DFT-PBEsol gives FePtPdNi in #119 an orbital moment of the most magnetic element of 0.081 μB. rev-vdW-DF2 predicts that MnTe2 in Cmce (-0.8% biaxial strain in the (001) plane) has a net moment of 0.90 μB/atom. DFT-PBEsol gives Mg<sub>2</sub>HgSSe<sub>2</sub> in #36 an elastic Debye temperature of 202.0 K. DFT (r2SCAN) predicts that Lu<sub>2</sub>Os<sub>2</sub>O<sub>7</sub> pyrochlore has a volume of 11.8 Å³/atom. PET-OMat-S (machine-learned potential) gives HfTaC2 in R-3m (-3% biaxial strain in the (10-10) plane) an energy relative to the unstrained cell of 40.19 meV/atom and a mean in-plane stress, positive in tension of -19.06 GPa. SevenNet-l3i5 (machine-learned potential) gives FePt<sub>6</sub>Cd in #123 (remark: without LO-TO splitting) a top optical phonon of 217 cm-1. PET-MAD-S 1.6 (machine-learned potential) predicts that La<sub>4</sub>BiAs<sub>2</sub>Te in #10 has a volume of 32.4 Å³/atom. hybrid DFT (HSE06) gives Cu<sub>2</sub>CdSiS<sub>2</sub>Se<sub>2</sub> in #5 (+2.25% shear strain between [100] and [010]) a mean distance to the nearest neighbour of 2.277 Å, a shortest distance from Se to its first shell of neighbours of 2.286 Å and a longest distance from Se to its first shell of neighbours of 2.657 Å.